We ran r2SCAN-D4/SMD//B3LYP-D4 with no outer waters on the aqueous conversion of [BaF(OH)(H2O)7] (distorted tricapped trigonal prismatic, singlet) to [BaF(OH)(H2O)6] (square antiprismatic, singlet) (balancing H2O in the liquid state) (remark: not checked against measurements) and found that its standard Gibbs energy difference (products − reactants) at 25 °C is -14.9 kJ mol⁻¹.
When the aqueous conversion of [Y(HO2)2(OH)(H2O)3] (dodecahedral, singlet, ligand bound by 2 O and 2 OH, protonated at coordinated O ×2) to [Y(HO2)2(OH)(H2O)5] (capped square antiprismatic, singlet, ligand bound by 2 O and 1 OH, protonated at O and coordinated O) (balanced by liquid water; ligand, in any protonation state: peroxide) is calculated with ωB97M-V/SMD//B3LYP-D4 with 12 explicit outer waters and a learned potential's vibrations (remark: not checked against measurements; unsure by about 10 kJ/mol), the standard Gibbs energy difference (products − reactants) at 25 °C is 37.0 kJ mol⁻¹.
We ran ωB97M-V/SMD//B3LYP-D4 with no outer waters on the aqueous conversion of [Cd(C3H4N2)(H2O)5]²⁺ (octahedral, singlet, ligand bound by 1 ring N, protonated at ring N) to [Cd(C3H4N2)(H2O)4]²⁺ (trigonal bipyramidal, singlet, ligand bound by 1 ring N, protonated at ring N) (balanced by liquid water; ligand, in any protonation state: pyrazole) (remark: not checked against measurements) and found that its standard Gibbs energy difference (products − reactants) at 25 °C is 7.6 kJ mol⁻¹.
We ran r2SCAN-D4/SMD//B3LYP-D4 with no outer waters on the aqueous conversion of [Ta(C4H4O6)(OH)3(H2O)] (distorted octahedral, singlet, ligand bound by 1 alcohol O and 1 carboxyl O, protonated at alcohol O and carboxyl O) to [Ta(C4H4O6)(OH)3(H2O)2] (pentagonal bipyramidal, singlet, ligand bound by 1 alcohol O and 1 carboxyl O, protonated at alcohol O and carboxyl O) (balanced by liquid water; ligand, in any protonation state: L-tartrate) (remark: not checked against measurements) and found that its standard Gibbs energy difference (products − reactants) at 25 °C is 29.3 kJ mol⁻¹.
When the aqueous conversion of [ZrF(OH)2(H2O)4]⁺ (pentagonal bipyramidal, singlet) to [ZrF(OH)2(H2O)5]⁺ (dodecahedral, singlet) (balancing H2O in the liquid state) is calculated with r2SCAN-D4/SMD//B3LYP-D4 with no outer waters (remark: not checked against measurements), the standard Gibbs energy difference (products − reactants) at 25 °C is 20.3 kJ mol⁻¹.
We ran PBE0-D3(BJ)/SMD//B3LYP-D4 with no outer waters on the aqueous conversion of [Bi(C2H8N2)(H2O)5]³⁺ (distorted pentagonal bipyramidal, singlet, ligand bound by 2 amine N) to [Bi(C2H9N2)(OH)(H2O)4]³⁺ (pentagonal pyramidal, singlet, ligand bound by 1 amine N, protonated at amine N) (balanced by liquid water; ligand, in any protonation state: ethylenediamine) (remark: not checked against measurements) and found that its standard Gibbs energy difference (products − reactants) at 25 °C is 6.1 kJ mol⁻¹.
When the aqueous conversion of [Co(OH)(H2O)5]⁺ (octahedral, quartet) to [Co(OH)(H2O)3]⁺ (tetrahedral, quartet) (balancing H2O in the liquid state) is calculated with LC-ωPBE-D3(BJ)/SMD//B3LYP-D4 with no outer waters (remark: not checked against measurements), the standard Gibbs energy difference (products − reactants) at 25 °C is 3.5 kJ mol⁻¹.
We ran r2SCAN-D4/SMD//B3LYP-D4 with no outer waters on the change from [ReO3Cl(H2O)2] (distorted octahedron, spin multiplicity 1) to [ReO3Cl(H2O)] (trigonal bipyramid, spin multiplicity 1) in aqueous medium (balancing H2O in the liquid state) (remark: not checked against measurements) and found that its standard Gibbs energy difference (products − reactants) at 25 °C is 6.7 kJ mol⁻¹.
When the aqueous conversion of [Ta(H3SiO4)2(OH)3(H2O)] (distorted octahedral, singlet, ligand bound by 2 O, protonated at O ×6) to [Ta(H3SiO4)2(OH)3] (trigonal bipyramidal, singlet, ligand bound by 2 O, protonated at O ×6) (balanced by liquid water; ligand, in any protonation state: silicate) is calculated with LC-ωPBE-D3(BJ)/SMD//B3LYP-D4 with no outer waters (remark: not checked against measurements), the standard Gibbs energy difference (products − reactants) at 25 °C is 18.6 kJ mol⁻¹.
When the aqueous conversion of [TiOCl2(H2O)3] (distorted octahedral, singlet) to [TiOCl2(H2O)2] (square pyramidal, singlet) (balancing H2O in the liquid state) is calculated with ωB97M-V/SMD//B3LYP-D4 with no outer waters (remark: not checked against measurements; a structure keeps a stray imaginary mode), the standard Gibbs energy difference (products − reactants) at 25 °C is 5.2 kJ mol⁻¹.
We ran ωB97M-V/SMD//B3LYP-D4 with no outer waters on the aqueous conversion of [Co(NO2)(H2O)4]⁺ (distorted octahedral, quartet, ligand bound by 2 O) to [Co(NO2)(H2O)5]⁺ (octahedral, quartet, ligand bound by 1 N) (balanced by liquid water; ligand, in any protonation state: nitrite) (remark: not checked against measurements) and found that its standard Gibbs energy difference (products − reactants) at 25 °C is 10.6 kJ mol⁻¹.
We ran ωB97M-V/SMD//B3LYP-D4 with no outer waters on the aqueous conversion of [Ru(NO3)(H2O)5]⁺ (octahedral, singlet, ligand bound by 1 O) to [Ru(NO3)(H2O)4]⁺ (octahedral, singlet, ligand bound by 2 O) (balanced by liquid water; ligand, in any protonation state: nitrate) (remark: not checked against measurements) and found that its standard Gibbs energy difference (products − reactants) at 25 °C is 17.5 kJ mol⁻¹.
When the aqueous conversion of [In(C4H3O4)(OH)(H2O)4]⁺ (octahedral, singlet, ligand bound by 1 carboxyl O, protonated at carboxyl O) to [In(C4H3O4)(OH)(H2O)5]⁺ (pentagonal bipyramidal, singlet, ligand bound by 1 carboxyl O, protonated at carboxyl O) (balanced by liquid water; ligand, in any protonation state: maleate) is calculated with ωB97M-V/SMD//B3LYP-D4 with 12 explicit outer waters and a learned potential's vibrations (remark: not checked against measurements; unsure by about 10 kJ/mol), the standard Gibbs energy difference (products − reactants) at 25 °C is 26.0 kJ mol⁻¹.
We ran r2SCAN-D4/SMD//B3LYP-D4 with no outer waters on the aqueous conversion of [In(C5H10NO2S)(H2O)4]²⁺ (pentagonal bipyramidal, singlet, ligand bound by 1 amine N, 1 carboxyl O and 1 thioether S) to [In(C5H10NO2S)(H2O)3]²⁺ (octahedral, singlet, ligand bound by 1 amine N, 1 carboxyl O and 1 thioether S) (balanced by liquid water; ligand, in any protonation state: L-methioninate) (remark: not checked against measurements) and found that its standard Gibbs energy difference (products − reactants) at 25 °C is -6.4 kJ mol⁻¹.
When the aqueous conversion of [TaO(C2HO4)(C2O4)(H2O)2] (pentagonal bipyramidal, singlet, ligand bound by 4 carboxyl O, protonated at carboxyl O) to [Ta(C2O4)2(OH)(H2O)] (octahedral, singlet, ligand bound by 4 carboxyl O) (balanced by liquid water; ligand, in any protonation state: oxalate) is calculated with ωB97M-V/SMD//B3LYP-D4 with no outer waters (remark: not checked against measurements), the standard Gibbs energy difference (products − reactants) at 25 °C is 1.6 kJ mol⁻¹.
When the aqueous conversion of [Mg(C2H3O2)(H2O)5]⁺ (octahedral, singlet, ligand bound by 1 carboxyl O) to [Mg(C2H3O2)(H2O)4]⁺ (octahedral, singlet, ligand bound by 2 carboxyl O) (balanced by liquid water; ligand, in any protonation state: acetate) is calculated with PBE0-D3(BJ)/SMD//B3LYP-D4 with no outer waters (remark: not checked against measurements), the standard Gibbs energy difference (products − reactants) at 25 °C is 7.8 kJ mol⁻¹.
We ran ωB97M-V/SMD//B3LYP-D4 with no outer waters on the aqueous conversion of [Ge(HPO4)(OH)3]⁻ (tetrahedral, singlet, ligand bound by 1 phosphoryl O, protonated at phosphoryl O) to [Ge(H2PO4)(OH)4(H2O)]⁻ (octahedral, singlet, ligand bound by 1 phosphoryl O, protonated at phosphoryl O ×2) (balanced by liquid water; ligand, in any protonation state: phosphate) (remark: not checked against measurements) and found that its standard Gibbs energy difference (products − reactants) at 25 °C is 29.6 kJ mol⁻¹.
When the aqueous conversion of [Sn(C3H4N2)(OH)(H2O)2]⁺ (seesaw, singlet, ligand bound by 1 ring N, protonated at ring N) to [Sn(C3H4N2)(OH)(H2O)]⁺ (trigonal pyramidal, singlet, ligand bound by 1 ring N, protonated at ring N) (balanced by liquid water; ligand, in any protonation state: pyrazole) is calculated with ωB97M-V/SMD//B3LYP-D4 with 12 explicit outer waters and a learned potential's vibrations (remark: not checked against measurements; unsure by about 10 kJ/mol), the standard Gibbs energy difference (products − reactants) at 25 °C is 8.0 kJ mol⁻¹.
We ran ωB97M-V/SMD//B3LYP-D4 with no outer waters on the aqueous conversion of [B(H3SiO4)(OH)3]⁻ (tetrahedral, singlet, ligand bound by 1 O, protonated at O ×3) to [B(H2SiO4)(OH)2]⁻ (trigonal planar, singlet, ligand bound by 1 O, protonated at O ×2) (balanced by liquid water; ligand, in any protonation state: silicate) (remark: not checked against measurements) and found that its standard Gibbs energy difference (products − reactants) at 25 °C is 4.1 kJ mol⁻¹.
We ran PBE0-D3(BJ)/SMD//B3LYP-D4 with no outer waters on the aqueous conversion of [VO(C2H5NO2)(OH)2(H2O)2]⁺ (distorted octahedral, singlet, ligand bound by 1 carboxyl O, protonated at amine N) to [VO(C2H5NO2)(OH)2]⁺ (tetrahedral, singlet, ligand bound by 1 carboxyl O, protonated at amine N) (balanced by liquid water; ligand, in any protonation state: glycinate) (remark: not checked against measurements) and found that its standard Gibbs energy difference (products − reactants) at 25 °C is -15.7 kJ mol⁻¹.
We ran r2SCAN-D4/SMD//B3LYP-D4 with no outer waters on the aqueous conversion of [Ni(H3SiO4)(OH)(H2O)4] (octahedral, triplet, ligand bound by 1 O, protonated at O ×3) to [Ni(H3SiO4)(OH)(H2O)3] (square pyramidal, triplet, ligand bound by 1 O, protonated at O ×3) (balanced by liquid water; ligand, in any protonation state: silicate) (remark: not checked against measurements) and found that its standard Gibbs energy difference (products − reactants) at 25 °C is 23.3 kJ mol⁻¹.
When the aqueous conversion of [Si(C9H6NO)(OH)3] (trigonal bipyramidal, singlet, ligand bound by 1 phenolic O and 1 ring N) to [Si(C9H6NO)(OH)3] (tetrahedral, singlet, ligand bound by 1 phenolic O) (ligand, in any protonation state: 8-hydroxyquinolinate) is calculated with LC-ωPBE-D3(BJ)/SMD//B3LYP-D4 with no outer waters (remark: not checked against measurements), the standard Gibbs energy difference (products − reactants) at 25 °C is 2.9 kJ mol⁻¹.
When the aqueous conversion of [Sn(OH)(H2O)3]⁺ (distorted seesaw, singlet) to [Sn(OH)(H2O)2]⁺ (trigonal pyramidal, singlet) (balancing H2O in the liquid state) is calculated with PBE0-D3(BJ)/SMD//B3LYP-D4 with no outer waters (remark: not checked against measurements), the standard Gibbs energy difference (products − reactants) at 25 °C is -0.2 kJ mol⁻¹.
We ran PBE0-D3(BJ)/SMD//B3LYP-D4 with no outer waters on the aqueous conversion of [NiCl(OH)(H2O)4] (octahedral, triplet) to [NiCl(OH)(H2O)3] (square pyramidal, triplet) (balancing H2O in the liquid state) (remark: not checked against measurements) and found that its standard Gibbs energy difference (products − reactants) at 25 °C is 8.0 kJ mol⁻¹.
We ran r2SCAN-D4/SMD//B3LYP-D4 with no outer waters on the aqueous conversion of [Zn(H3SiO4)2(H2O)3] (trigonal bipyramidal, singlet, ligand bound by 2 O, protonated at O ×6) to [Zn(H3SiO4)2(H2O)2] (tetrahedral, singlet, ligand bound by 2 O, protonated at O ×6) (balanced by liquid water; ligand, in any protonation state: silicate) (remark: not checked against measurements) and found that its standard Gibbs energy difference (products − reactants) at 25 °C is 5.6 kJ mol⁻¹.
When the change from [TiF(OH)3(H2O)2] (distorted octahedron, spin multiplicity 1) to [TiF(OH)3(H2O)] (trigonal bipyramid, spin multiplicity 1) in aqueous medium (balancing H2O in the liquid state) is calculated with ωB97M-V/SMD//B3LYP-D4 with no outer waters (remark: not checked against measurements), the standard Gibbs energy difference (products − reactants) at 25 °C is -4.7 kJ mol⁻¹.
We ran r2SCAN-D4/SMD//B3LYP-D4 with no outer waters on the aqueous conversion of [VO(O2)(OH)(H2O)3] (distorted pentagonal bipyramidal, singlet, ligand bound by 2 O) to [VO(HO2)(OH)2] (tetrahedral, singlet, ligand bound by 1 O, protonated at O) (balanced by liquid water; ligand, in any protonation state: peroxide) (remark: not checked against measurements) and found that its standard Gibbs energy difference (products − reactants) at 25 °C is -19.5 kJ mol⁻¹.
When the aqueous conversion of [Cu(CN)(H2O)4]⁺ (square pyramidal, doublet, ligand bound by 1 C) to [Cu(CN)(H2O)3]⁺ (square planar, doublet, ligand bound by 1 C) (balanced by liquid water; ligand, in any protonation state: cyanide) is calculated with ωB97M-V/SMD//B3LYP-D4 with no outer waters (remark: not checked against measurements), the standard Gibbs energy difference (products − reactants) at 25 °C is 16.1 kJ mol⁻¹.
We ran ωB97M-V/SMD//B3LYP-D4 with 12 explicit outer waters and a learned potential's vibrations on the aqueous conversion of [FeCl3(H2O)3]⁻ (octahedral, quintet) to [FeCl3(H2O)2]⁻ (trigonal bipyramidal, quintet) (balancing H2O in the liquid state) (remark: not checked against measurements; unsure by about 10 kJ/mol) and found that its standard Gibbs energy difference (products − reactants) at 25 °C is 23.0 kJ mol⁻¹.
We ran LC-ωPBE-D3(BJ)/SMD//B3LYP-D4 with no outer waters on the aqueous conversion of [Cu(C4H5NO4)(H2O)]⁻ (distorted T-shaped, singlet, ligand bound by 1 amine N and 1 carboxyl O) to [Cu(C4H6NO4)(OH)]⁻ (linear, singlet, ligand bound by 1 carboxyl O, protonated at amine N) (balanced by liquid water; ligand, in any protonation state: iminodiacetate) (remark: not checked against measurements) and found that its standard Gibbs energy difference (products − reactants) at 25 °C is 15.4 kJ mol⁻¹.
We ran ωB97M-V/SMD//B3LYP-D4 with no outer waters on the aqueous conversion of [Hf(C4H3O6)(OH)2(H2O)]⁻ (distorted octahedral, singlet, ligand bound by 1 alcohol O and 2 carboxyl O, protonated at alcohol O) to [Hf(C4H3O6)(OH)2(H2O)2]⁻ (pentagonal bipyramidal, singlet, ligand bound by 1 alcohol O and 2 carboxyl O, protonated at alcohol O) (balanced by liquid water; ligand, in any protonation state: L-tartrate) (remark: not checked against measurements) and found that its standard Gibbs energy difference (products − reactants) at 25 °C is 9.8 kJ mol⁻¹.
When the aqueous conversion of [Sn(C5H7O2)(H2O)2]⁺ (distorted seesaw, singlet, ligand bound by 2 carbonyl O) to [Sn(C5H7O2)(H2O)3]⁺ (square pyramidal, singlet, ligand bound by 2 carbonyl O) (balanced by liquid water; ligand, in any protonation state: acetylacetonate) is calculated with PBE0-D3(BJ)/SMD//B3LYP-D4 with no outer waters (remark: not checked against measurements), the standard Gibbs energy difference (products − reactants) at 25 °C is 16.8 kJ mol⁻¹.